We ran LAK ΔSCF on r²SCAN geometries on a Zn atom (neighbours O at 1.91, 1.95 and 2.00 Å; H at 1.69 Å; nearest metal Zn at 3.02 Å; 1.69 Å from the defect) at an O vacancy holding one H (charge -1; as H on metal; the missing O was bonded to 2 In and 2 Zn; nearest metals Zn at 1.7 Å, Zn at 1.9 Å, In at 2.7 Å, In at 2.7 Å and Ga at 3.2 Å) in a-InGaZnO4 obtained at a quenching rate of 270 K ps⁻¹ (remark: not checked against measurements; a learned potential made the glass; metals trap two of the electrons, and in HSE06 such forms are almost never as stable as charge +1; includes a lasting rearrangement of the glass; without the cell's charged background, about 0.2 eV higher per unit of positive charge) and found that its ΔBE(Zn 2p) relative to the Zn mean in the defect-free film is 0.03 eV.

When (1,3-cyclohexadiene)(p-cymene)ruthenium adsorbed on methylated amorphous SiO2 (a model of SiOCH), with 2.8 Si-CH3 and 1.4 OH per nm² (1.45 nm² cell) is calculated with ωB97M-V//r²SCAN+rVV10 (remark: not checked against measurements; one patch of a glass that a learned potential made; the slab may have a lower form), the non-dissociative adsorption energy (negative if bound) is -1.08 eV.

When RhF6 on Al/Rh-terminated RhAl(110) is calculated with rev-vdW-DF2 (remark: some starts fell apart, so it may be short-lived), the zero-point energy change on adsorption (ΔZPE) is -0.04 eV, the net QTAIM charge on the adsorbate is -2.17 e, the ΔΦ (after minus before adsorption) at one adsorbate per 1.01 nm² is 2.17 eV and the maximum harmonic vibrational wavenumber of the adsorbate is 622 cm⁻¹.

When cubic rocksalt (B1) AlN with calcium and titanium substituting 12.5% and 12.5% of the cations, respectively (zero pressure, one Al36Ca6Ti6N48 SQS) is calculated with HSE06 on r²SCAN+rVV10 geometries (remark: the same calculation in r2SCAN+rVV10 missed its lab check), the energy above the wurtzite phase is 259.0 meV per formula unit.

We ran scalar-relativistic CCSD(T) on the nitrogen–platinum neutral-atom pair in isolation (CM-frame energies, classical scattering off the repulsive wall of the lowest electronic state found) (remark: not checked against measurements) and found that its diffusion cross section at 100 eV is 2.70 Å², its diffusion cross section at 300 eV is 1.70 Å², its diffusion cross section at 1000 eV is 0.896 Å² and its diffusion cross section at 3000 eV is 0.428 Å².

We ran HSE on CrB4 [Pnnm] (r2SCAN structure, axes c < a < b) and found that its ⟨v_F⟩ is 5.03 ×10⁵ m/s.

We ran RPBE//r²SCAN+rVV10 on the reaction Ga* + 3 F* + 2 CO(g) → Ga vacancy + GaF3(CO)2(g) at a top Ga atom (originally bonded to 3 F and 2 O) on fluorinated beta-Ga2O3(010), 11.6 F/nm² (A = 1.37 nm² per surface cell) (remark: not checked against measurements; the surface is metastable, as it has a lower form) and found that its total reaction energy per atom removed is 1.72 eV.

We ran detailed balance with unit sticking on rev-vdW-DF2 on CO adsorbed on Mo(111) (remark: this method missed its lab check on binding energies) and found that its lg(k_des/s⁻¹) at T = 200 °C is -5.0, its lg(k_des/s⁻¹) at T = 300 °C is -1.3 and its lg(k_des/s⁻¹) at T = 400 °C is 1.3.